Calculated properties

At the transition-state theory with Eckart tunneling on PBE0-D3(BJ)//ωB97X-D3(BJ) level, the gas-phase ligand exchange Ru(EtCp)(dmpd) + AlH3 → RuH(EtCp) + AlH2(dmpd) (dmpd: 2,4-dimethylpentadienyl) (remark: not checked against measurements; in ωB97M-V at 300 °C it's limited by the products' separation, so only an upper bound; one step's saddle wasn't found in DFT) shows a base-10 logarithm of the limiting high-pressure rate constant k$_∞$ in cm³ molecule⁻¹ s⁻¹ at 100 °C of -37.3, a base-10 logarithm of the limiting high-pressure rate constant k$_∞$ in cm³ molecule⁻¹ s⁻¹ at 200 °C of -30.6, a base-10 logarithm of the limiting high-pressure rate constant k$_∞$ in cm³ molecule⁻¹ s⁻¹ at 300 °C of -26.2 and a base-10 logarithm of the limiting high-pressure rate constant k$_∞$ in cm³ molecule⁻¹ s⁻¹ at 400 °C of -23.1. At the rev-vdW-DF2 level, the band of the torsion of OH bonded to Si (one mode per cell) at the reacting site after the step O-H* + Mo(NtBu)2(NMe2)2 → O-Mo(NtBu)2(NMe2)* + HNMe2 on α-cristobalite SiO$_2$(101) surface with 4.9 single silanol groups per nm² (computational cell 1.6 nm² in area) (remark: such values missed their lab check in r2SCAN+rVV10; the product may have lower forms) shows an ω$_{harm}$ of 845 cm-1. According to transition-state theory on r²SCAN+rVV10, MoO2Cl2 adsorbed on a full inhibitor layer of dichlorodimethylsilane (bound by SiMe2Cl2 + H* → SiC2H6Cl* + HCl; 3.6 per nm²) on a-Al$_2$O$_3$ slab with 7.2 surface OH per nm² (at a gas pressure of 10 Pa, in a 1.11 nm² simulation cell) (remark: not checked against measurements; one patch of a glass that a learned potential made; the slab has a lower form; with estimated vibrations) has a log10 of the equilibrium fractional coverage by the intact molecule at 400 °C, ignoring reactions of -10.1. At the RPBE//r²SCAN+rVV10 level, the reaction GaMe3 → C3H8Ga* + H* (by C-H scission, with the H going to the surface's N; GaMe3 = trimethylgallium) on clean TiN(100) (1.16 nm² of surface per supercell) (remark: r2SCAN+rVV10 missed its lab check on barriers) shows a barrier height measured from the adsorbed state of 1.39 eV and a TS energy relative to separated reactants of 1.50 eV. According to DFT-r2SCAN, an O atom (bonded to 3 In and 1 Zn; 2.78 Å from the defect) at an O vacancy (charge +2; the missing O was bonded to 2 In, 1 Ga and 1 Zn; nearest metals In at 2.1 Å, Zn at 2.4 Å, Ga at 2.4 Å, In at 2.7 Å and In at 3.5 Å) in amorphous In-Ga-Zn-O (In:Ga:Zn = 2:1:1) (remark: not checked against measurements; a learned potential made the glass; the structure isn't a minimum in HSE06; without the cell's charged background, about 0.2 eV higher per unit of positive charge; with the core hole its sign may differ) has an initial-state O 1s core-level binding energy shift relative to the O average in the defect-free film of 0.67 eV and an O 1s binding energy shift in the initial-state approximation, relative to the same atom without the defect of 0.16 eV. At the LAK on r²SCAN geometries level, a Ga atom (bonded to 4 O; 3.98 Å from the defect) at interstitial H (charge +1; as a hydroxyl; nearest metals Ga at 2.3 Å, Zn at 2.4 Å, Zn at 2.7 Å, Zn at 2.7 Å and Ga at 3.2 Å) in amorphous In-Ga-Zn-O (In:Ga:Zn = 1:3:2) (remark: such values missed their lab check; a learned potential made the glass) shows a gallium-71 quadrupolar coupling C_Q of 31.0 MHz. At the optB86b-vdW on r²SCAN geometries level, Ni on N's site in Mo2N (I41/amd) (rich limits set by the pure elements or spontaneous vacancies, ignoring other compounds) (remark: not checked against measurements; the host's order may not be its lowest; the perfect host can distort, which makes this less sure) shows a heat of solution of bulk nickel at the Mo-rich limit of 3.44 eV and a heat of solution of bulk nickel at the N-rich limit of 3.95 eV. According to DFT-r2SCAN, nickel monoaluminide (NiAl) (Pm$\bar{3}$m) (relaxed [100] tensile loading at a fixed hydrostatic pressure of 4 GPa, with the pressurized crystal as the stress and strain reference) (remark: past the first instability in r2SCAN) has a volumetric strain at a tensile strain of 55% of 20.9 %, a volumetric strain at a tensile strain of 57.5% of 22.5 %, a volumetric strain at a tensile strain of 60% of 24.2 %, a volumetric strain at a tensile strain of 62.5% of 25.9 %, a volumetric strain at a tensile strain of 65% of 27.5 % and a volumetric strain at a tensile strain of 67.5% of 29.0 %.